At the HISS level, InAlCu4S6 [Cm, monoclinic] (uniaxial strain ∥ [001]: -1%) shows a volume of 19.0 Å^3/atom.
According to PBEsol, Ge5C7 [Cm, monoclinic] (-1.2% biaxial strain parallel to (001)) has a volume of 11.0 Å^3/atom.
According to PBEsol, Ti6Hf2SiGe3 [C2, monoclinic] has a density of states N(E) averaged over approximately EF ± 0.4 eV of 0.620 states/eV per atom.
At the AM05 level, Ti2LaNaO6 [P4/mmm, tetragonal] (remark: doubtful: it includes the strain energy of another functional's geometry) shows an E_form of -3.16 eV per atom.
At the r2SCAN level, Al6W2Mo [C222, orthorhombic] shows a density ρ of 7.605 g cm⁻³, a mean nearest-neighbour distance of 2.638 Å, a unit-cell parameter a of 4.813 Å, a lattice constant b of 8.388 Å, a lattice parameter c of 6.766 Å and an average Mo-site bond length (10 nearest neighbors) of 2.725 Å.
At the PET-OMAD-S (machine-learned potential) level, Cu4Zr2Te5S [Cm] (+4.5% biaxial strain in the (001) plane) shows an energy difference ΔE with respect to the unstrained lattice of 24.88 meV atom⁻¹ and a mean in-plane stress σ∥ (positive = tensile) of 3.552 GPa.
According to DD-RSH-CAM, scheelite-type WSrO4 (uniaxial strain ∥ [110]: -3%) has a computed minimum direct band gap of 7.715 eV.
At the r2SCAN level, Ni3Mn5Fe2 [C2/m, monoclinic] (using the Fe2Pt5Ni3 cell parameters) shows a magnetic moment per atom of 2.64 μB per atom.
At the r2SCAN level, Pt2LaSrP2 [P-3m1, trigonal] (+2% biaxial strain parallel to (0001)) shows a unit-cell parameter a of 4.254 Å, a lattice parameter c of 8.491 Å, a density ρ of 8.468 g cm⁻³, a mean nearest-neighbour distance of 2.718 Å, a shortest Sr–neighbor distance in the first coordination shell of 3.289 Å and a maximum first-shell Sr–neighbour separation r_max of 3.302 Å.
At the PET-OMAD-S (machine-learned potential) level, Co4P4Se3S [R3, rhombohedral] ((11-20) plane strained biaxially by +3%, remaining dimensions unchanged) shows an energy difference ΔE with respect to the unstrained lattice of 26.63 meV atom⁻¹ and a mean in-plane stress σ∥ (positive = tensile) of 9.723 GPa.
According to PET-OMAD-S+D3(BJ) (machine-learned potential), Ge2H4O2SSe [Pc, monoclinic] (under 1 GPa) has a volume of 12.7 Å^3/atom.
According to HSE06, CoNi3Se4 [P-43m] (remark: doubtful) has a largest on-site spin moment of 2.190 μB.
At the HSE06 level, Cd2NaCsP2 [P4mm, tetragonal] shows a computed minimum direct band gap of 0.915 eV.
At the MACE-MPA-0 (machine-learned potential) level, Sn4CuAuPd2 [P-3m1, trigonal] shows a modulus of rigidity (Hill average) of 21.38 GPa, a Young's modulus (Voigt–Reuss–Hill average) of 58.98 GPa, a C11 of 100.3 GPa, a C12 of 78.82 GPa, a C13 of 56.56 GPa and a C33 of 150.3 GPa.
At the SOGGA level, GaInCu2Se4 [I-4, tetragonal] shows a volume of 23.6 Å^3/atom.
At the PBEsol level, WZnN2 [P63mc, hexagonal] (under 5 GPa) shows a volume of 10.3 Å^3/atom.
At the rVV10 level, Bi5InSr2 [Cmmm, orthorhombic] shows a volume of 32.8 Å^3/atom.
According to r2SCAN, Au2Cu2SnBi [Cmcm] (remark: doubtful) has a relative energy vs. I4mm ordering of 2.274 meV atom⁻¹.
According to rigid-ion Morse (force field), K2NiF4-type SnSr2O4 [I4/mmm, tetragonal] (uniaxial strain ∥ [110]: -2%) has an energy difference ΔE with respect to the unstrained lattice of 3.172 meV atom⁻¹ and a σ (uniaxial, tension positive) of -3.420 GPa.
At the r2SCAN level, In2LaTlCl6 [R3, rhombohedral] (remark: doubtful: it relaxed to a cell whose proportions differ from the given one's by over 8%) shows a Debye temperature from elastic constants of 81.12 K.
At the HSE06 level, Mg4SiGeO8 [F-43m, cubic] shows a computed band-gap energy of 5.98 eV.
At the PET-MAD-S 1.6 (machine-learned potential) level, Ga3RuY3Ge2 [P-62m, hexagonal] (remark: without LO-TO splitting) shows an ω_max(Γ) of 216 cm-1.
At the MACE-MPA-0 (machine-learned potential) level, NbTaScYO8 [P2, monoclinic] (uniaxial strain ∥ [100]: +1%) shows a volume of 12.7 Å^3/atom.
At the r2SCAN level, TaRhCoCu [F-43m] shows a C44 of 123.8 GPa and a VRH Poisson's ratio of 0.384.